First-principles data

At the HSE06 on r²SCAN+rVV10 geometries level, γ-InSe (R3m) with P on 6.25% of the Se sites (1.1×10²¹ cm⁻³) (bulk layered crystal, periodic array of neutral dopants, site beside 3 In (in its layer's lower half, along z), at the undoped r2SCAN+rVV10 lattice, site symmetry 3m, no spin-orbit coupling) (remark: not checked against measurements; another form is close in energy, and other methods may prefer it) shows a Fermi level position below the valence band maximum of 0.357 eV and a distance of the Fermi level below the bottom of the conduction band of 1.260 eV.
At the HSE06 on r²SCAN geometries level, diamond (Fd-3m) with B_C defects at a concentration of 1.4×10²¹ cm⁻³ (site fraction 0.781%) (periodic array of neutral dopants, at the undoped r2SCAN lattice, no spin-orbit coupling) (remark: not checked against measurements) shows a distance of E$_{F}$ below the VB edge (undoped host, equal number of holes, jellium countercharge) of 0.357 eV.
At the HSE06 on r²SCAN geometries level, InSb (F-43m) with Cd on 6.25% of the In sites (9.0×10²⁰ cm⁻³) (periodic array of neutral dopants, at the undoped r2SCAN+rVV10 lattice, no spin-orbit coupling) (remark: not checked against measurements) shows a Fermi level penetration into the valence band (rigid bands of the pure host, same hole density) of 0.313 eV and a rigid-band DOS at E$_{F}$ of the host at the same p-type carrier concentration of 4.7e+21 per eV per cm³.
At the TASK on r²SCAN geometries level, ZnTe:As (F-43m, N_As = 5.6×10²⁰ cm⁻³, 3.12% of Te sites) (periodic array of neutral dopants, at the undoped r2SCAN+rVV10 lattice, no spin-orbit coupling) (remark: not checked against measurements) shows a Fermi level penetration into the valence band (rigid bands of the pure host, same hole density) of 0.164 eV and a rigid-band DOS at E$_{F}$ of the host at the same p-type carrier concentration of 5.1e+21 per eV per cm³.
According to HSE06 on r²SCAN geometries, GaP:Mg (F-43m, N_Mg = 7.7×10²⁰ cm⁻³, 3.12% of Ga sites) (periodic array of neutral dopants, at the undoped r2SCAN lattice, no spin-orbit coupling) (remark: not checked against measurements) has a Fermi level penetration into the valence band (rigid bands of the pure host, same hole density) of 0.219 eV and a rigid-band DOS at E$_{F}$ of the host at the same p-type carrier concentration of 5.4e+21 per eV per cm³.
According to TASK on r²SCAN geometries, GaAlAs2 (P-4m2) with Cd on 12.5% of the Ga sites (1.4×10²¹ cm⁻³) (ordered alloy, periodic array of neutral dopants, at the undoped r2SCAN lattice, no spin-orbit coupling) (remark: not checked against measurements) has a Fermi level penetration into the valence band (rigid bands of the pure host, same hole density) of 0.296 eV and a rigid-band DOS at E$_{F}$ of the host at the same p-type carrier concentration of 7.4e+21 per eV per cm³.
According to LAK on r²SCAN geometries, AlSb (F-43m) with C on 6.25% of the Sb sites (1.1×10²¹ cm⁻³) (periodic array of neutral dopants, at the undoped r2SCAN+rVV10 lattice, no spin-orbit coupling) (remark: not checked against measurements) has a distance of E$_{F}$ below the VB edge (undoped host, equal number of holes, jellium countercharge) of 0.280 eV.